{"compound": "zinc-blende ZnS", "space_group": "F-43m", "system": "iron interstitial defect (Fe_{i})", "method": "DFT-r2SCAN", "remark": "a lower state may be missing", "local moment on the Fe atom (charge +1, in its PAW sphere) [μB]": 2.70, "local moment on the Fe atom (charge 0, in its PAW sphere) [μB]": 2.10}